Simulation summary

- KYGe4 (potassium yttrium germanide) (P-3m1): DFT-PBEsol ρ_calc 4.79 g/cm^3, density of states at the Fermi level 0.13 per eV per atom
- VSbO4 (C2/c): DFT (r2SCAN) highest hole effective mass in any crystal direction 6.02 m_0, vertical energy spacing from the valence band edge to the next band below 1.12 eV, closest approach in energy of the next band to the lowest conduction band in the vicinity of the CBM 0.10 eV, minimum VB1–VB2 splitting over states near the VBM 0.78 eV